First-principles data

Cs2RbCl3 (I4/mmm); SevenNet-l3i5 (machine-learned potential); bulk modulus 9 GPa
CdSe (P63/mmc); GGA-PBE; bulk modulus 47 GPa; vs expt.: CdSe (P63mc): bulk modulus 53 GPa
fcc Ti; GGA-PBE; bulk modulus 107 GPa; vs expt.: Ti (P63/mmc): bulk modulus 106 GPa (298 K)
zinc-blende BP (F-43m); DFT-LDA; bulk modulus 173 GPa; vs expt.: bulk modulus 172 GPa
Hf2MoCN2 (Imm2); PET-OMat-S (machine-learned potential); bulk modulus 257 GPa
Mg2CdZn2Te5 (Imm2); GGA-PBEsol; bulk modulus 42 GPa
YInN2 (P4/nmm); GGA-PBE; bulk modulus 154 GPa
LaAl3O6 (R3); MACE-MPA-0 (machine-learned potential); bulk modulus 188 GPa
ScRuPd (Imma); MACE-MPA-0 (machine-learned potential); bulk modulus 145 GPa
Ni2NF (P-4m2); PET-MAD-S 1.6 (machine-learned potential); bulk modulus 153 GPa
beta-Mg3As2; GGA-PBEsol; bulk modulus 57 GPa
ordered CdSnS1.5Te0.5 (P3m1); PET-OMat-S (machine-learned potential); bulk modulus 33 GPa